{"formula": "KLi5H4At2", "sg": "C222", "xc": "r2SCAN", "wavenumber of the lowest-lying optical phonon at the Brillouin zone centre (negative if imaginary) [cm⁻¹]": -227.8, "orientationally averaged electronic relative permittivity ε_r,∞": 4.043, "mean long-wavelength refractive index": 2.011}
{"formula": "AlB2-type ZrB2", "xc": "LAK", "density of states within about 0.2 eV of the Fermi energy [states/eV per atom]": 0.099}